alpha-sodium vanadium trioxide
functional: r²SCAN+U
net spin moment: 0.00 μB per atom

antiperovskite AlLa₃N
functional: r²SCAN+rVV10
net spin moment: 0.00 μB per atom

cubic RuReV₂ (Fm3̄m, no. 225)
functional: r2SCAN
net spin moment: 0.16 μB per atom

C14 Be₂Mo (P6₃/mmc, no. 194)
functional: r2SCAN
net spin moment: 0.00 μB per atom

triclinic FeRbF₃ (P1̄, no. 2)
functional: r²SCAN+U
net spin moment: 0.40 μB per atom
expt.: FeRbF3 (phase not stated): saturation moment per atom 0.103 μB (1.46 K, weak spontaneous moment)

hexagonal PdTiP (P6̄2m, no. 189)
functional: r2SCAN
net spin moment: 0.21 μB per atom

hexagonal IrLuGe (P6̄2m, no. 189)
functional: r2SCAN
net spin moment: 0.00 μB per atom

KVO2(OH) (Pm)
functional: r²SCAN+rVV10
net spin moment: 0.00 μB per atom

monoclinic CuAg₇As₄O₁₄Cl (Cc, no. 9)
functional: r2SCAN
remark: the magnetic order is undecided
net spin moment: 0.04 μB per atom

monoclinic S₂N₂ (disulphur dinitride) (P2₁/c, no. 14)
functional: r²SCAN+D4
net spin moment: 0.00 μB per atom

rhombohedral Al₂BiAsO₆ (R3, no. 146)
functional: r2SCAN
net spin moment: 0.00 μB per atom

tetragonal AgCsCl₂ (P4/nmm, no. 129)
functional: PBEsol
net spin moment: 0.00 μB per atom

orthorhombic LuTbS₃ (Cmcm, no. 63)
functional: r2SCAN
remark: 4f moments left out
net spin moment: 0.00 μB per atom

tetragonal WOsLiO₆ (P4₂nm, no. 102)
functional: r2SCAN
net spin moment: 0.00 μB per atom

monoclinic HgCuBiOSe₂ (P2₁/m, no. 11)
functional: r²SCAN+rVV10
net spin moment: 0.00 μB per atom

LiAlI4 (P-42c)
functional: r²SCAN+rVV10
net spin moment: 0.00 μB per atom